Computed values

formula & case & theory & remark & result \\
\hline
α-cristobalite SiO2(101) with 4.9 single silanols per nm² & Hf atom (in Br2HHfO; bonded to O and 2 Br, and to 2 O of the surface) of the adsorbed product of the step O-HfBr3* + H2O → O-HfBr2(OH)* + HBr (earlier: HfBr4 binds at O-H and loses Br as HBr), coverage 0.61 per nm² & r2SCAN+rVV10 & the product may have lower forms & length of the Hf–O bond 1.90 Å; min. Hf-Br bond distance 2.49 Å; maximum bond distance r$_{max}$(Hf–Br) 2.56 Å; minimum adsorbate–substrate bond length d(Hf–O) 1.93 Å; d$_{max}$(Hf–O) to the surface 2.45 Å; z − z(top heavy atom of the adsorbate-free surface) 1.3 Å \\
hydroxylated m-HfO$_{2}$($\bar{1}$11) with terminal and bridging OH coverages of 2.3 and 2.3 nm⁻² & Hf atom (in C5H6HfO; bonded to O and 5 C, and to 3 O of the surface) of the adsorbed product of the step (O)2Hf(C5H5)(NMe2)* + H2O → (O)2Hf(C5H5)(OH)* + HNMe2 (earlier: HfCp(NMe2)3 binds at O-H and loses NMe2 as HNMe2, then the grafted group loses NMe2 as HNMe2 to another O-H), coverage 0.76 per nm² & r2SCAN+rVV10 & the product may have lower forms & length of the Hf–O bond 2.14 Å; min. Hf-C bond distance 2.49 Å; maximum bond distance r$_{max}$(Hf–C) 2.54 Å; minimum adsorbate–substrate bond length d(Hf–O) 1.93 Å; d$_{max}$(Hf–O) to the surface 2.22 Å; z − z(top heavy atom of the adsorbate-free surface) 0.5 Å \\